[SevenNet-l3i5 (machine-learned potential)] KLuO2 [P63/mmc], neutral H interstitial, 32-atom cell, from the pure elements: formation energy E_f = 1.76 eV
[DFT-LDA] Fe2Ni5 [C2/c] (remark: doubtful: it includes the strain energy of another functional's geometry): ΔEf = 0.01 eV per atom
[WC] CdPb3Se3Te [P4mm]: electronic density of states near the Fermi level (within about 0.4 eV) = 0.097 states/eV per atom
[HISS] (10-11)-oriented BaBiBrCa surface [R-3m], 9.0 Å thin film: E_vac − E_VBM = 4.11 eV
[r2SCAN meta-GGA] Co7IrRh6 [P3m1], copper-on-cobalt substitution (Cu_Co) (site 7 of 7), dopant: Cu, 4.76%: electronic density of states near the Fermi level (within about 0.4 eV) = 1.001 states/eV per atom, spin polarization near the Fermi level = -18.41 %, net magnetic moment of the simulation cell (spin only) = 49.48 μ_B, largest local magnetic moment (spin contribution) = 2.100 μ_B
[WC] CoHf2Ni6, film, in (001) orientation,, ≈12-Å-thick layer, indices in the ordered crystal's lattice basis: net magnetization = 0.15 μB per atom
[DFT (PBEsol)] B6Fe5Ni [Amm2], neutral iron monovacancy (V_Fe) (site 1 of 3), 36 atoms per supercell: average outward movement of the atoms coordinating the defect site = -0.036 angstrom, maximum host-atom displacement = 0.077 angstrom
[HSE06 hybrid DFT] (100)-oriented GdKNaO5Ta surface [P4/nmm], 5.6 Å thin film: net magnetization = 0.78 μB per atom
[HSE06 hybrid DFT] PbRhSn [Ima2]: calculated band gap = 0.00 eV
[HSE06 hybrid DFT] AgBiW2O8 [C2/m]: atomic volume = 13.7 A^3/atom
[HSE06 hybrid DFT] NaLi3S4 [C222]: direction-averaged hole mass mh (harmonic mean) = 0.789 m0
[HSE06 hybrid DFT] SnBiSe3 [P21/m], (010) surface, 6.0 Å film: electronic density of states near the Fermi level (within about 0.2 eV) = 0.309 states/eV per atom
[HSEsol] Ba2InSr [P1]: electronic density of states near the Fermi level (within about 0.4 eV) = 0.952 states/eV per atom
[optB86b-vdW] Ti2As [P31m], Nb substituting for Ti (12-fold site), 1 in 18 (remark: doubtful: it includes the strain energy of another functional's geometry): substitution energy = 0.82 eV
[PET-MAD-S 1.6 (machine-learned potential)] Pb2CdS3 [Imm2]: bulk modulus B = 30 GPa
[vdW-DF-C09] AgNi4Zr [F-43m], neutral antisite silver on the nickel sublattice (Ag_Ni), 24 atoms per supercell: electronic density of states near the Fermi level (within about 0.4 eV) = 0.708 states/eV per atom